Simulation summary

We ran HSE06 on V2Pt3Zn in P4/mmm (-0.75% uniaxial strain along [001]) (remark: without LO-TO splitting) and found that its highest optical phonon frequency at Γ is 314 cm^-1.

We ran r2SCAN on KYSSe in R3m (remark: without LO-TO splitting) and found that its highest optical phonon frequency at Γ is 259 cm^-1.

When spinel Hf3N4 is calculated with r2SCAN (remark: without LO-TO splitting), the highest optical phonon frequency at Γ is 829 cm^-1.

When InGa2B2As5 in R3m is calculated with r2SCAN (remark: without LO-TO splitting), the highest optical phonon frequency at Γ is 626 cm^-1.

When SrHfAu2 in P4/mmm (using the SrHfPd2 cell parameters) is calculated with r2SCAN (remark: without LO-TO splitting), the highest optical phonon frequency at Γ is 153 cm^-1.

We ran rVV10 on ordered Ge0.4Sn0.6S1.4Se0.6 in P3m1 (remark: without LO-TO splitting) and found that its highest optical phonon frequency at Γ is 335 cm^-1.

When ordered Al0.5Ga1.5Se3 in P1 is calculated with r2SCAN (remark: without LO-TO splitting), the highest optical phonon frequency at Γ is 401 cm^-1.

We ran vdW-DF-cx on D022 VAl3 in I4/mmm (remark: without LO-TO splitting) and found that its highest optical phonon frequency at Γ is 395 cm^-1.

When HfMoTi2S8 in P3m1 is calculated with rVV10 (remark: without LO-TO splitting), the highest optical phonon frequency at Γ is 365 cm^-1.

We ran HSE06+D3 on ordered GaTe0.5Se0.5 in P-6m2 ([11-20] axis strained uniaxially by +2.4%) (remark: without LO-TO splitting) and found that its highest optical phonon frequency at Γ is 297 cm^-1.

When Cu2CdSiS2Se2 in Fmm2 (at 2 GPa) is calculated with HSE06 (remark: without LO-TO splitting), the highest optical phonon frequency at Γ is 494 cm^-1.

When CaGa2P2O7 in R32 (using the CaGa2As2O7 cell parameters) is calculated with MACE-MPA-0 (machine-learned potential) (remark: without LO-TO splitting), the highest optical phonon frequency at Γ is 944 cm^-1.

When WTi2SiC4 in P3m1 is calculated with PBEsol (remark: without LO-TO splitting), the highest optical phonon frequency at Γ is 788 cm^-1.

We ran PBEsol on full-Heusler TiRu2Si (remark: without LO-TO splitting) and found that its highest optical phonon frequency at Γ is 301 cm^-1.

When Cd2Zn2S3Se in Cmm2 (+1.2% uniaxial strain along [010]) is calculated with r2SCAN (remark: without LO-TO splitting), the highest optical phonon frequency at Γ is 293 cm^-1.

We ran PBEsol on Ca2Pd3Au in R-3m (remark: without LO-TO splitting) and found that its highest optical phonon frequency at Γ is 244 cm^-1.